Simulation summary

Crystal & Space group & Case & Functional & Result \\
\hline
TaN & P-62m & O trapped at a vacancy of Ta, the lowest of the inequivalent Ta sites, O next to 3 Ta and 6 N & r²SCAN & minimum O-Ta distance 1.97 Å; minimum O-N distance 2.41 Å; d(O–V_Ta) with the vacancy at the nearest ideal Ta site 1.93 Å \\
Ta2N & P-31m & interstitial O, another low site, O next to 4 Ta and 3 N, 1.64 Å from the nearest ideal Ta site & r²SCAN & minimum O-Ta distance 1.99 Å; minimum O-N distance 2.24 Å \\